First-principles data

r2SCAN gives Li<sub>3</sub>CaMnN<sub>3</sub> (R-3) a net magnetic moment μ of 0.00 μB per atom. r2SCAN gives BaAlF<sub>6</sub> (R-3m) a rigidity modulus of 24.0 GPa, a Young's modulus of 63.7 GPa, a Poisson coefficient of 0.33, a crystallographic density D<sub>x</sub> of 4.27 g/cm^3, a bulk modulus of 61.4 GPa and a universal elastic anisotropy index of 0.89. r2SCAN+rVV10 gives Rb<sub>2</sub>TiSeS<sub>2</sub> (Cmcm) a formation enthalpy of -1.59 eV/atom. r2SCAN+U gives Mn<sub>3</sub>OF<sub>8</sub> (Cc) a volume per atom of 11.8 Å³/atom.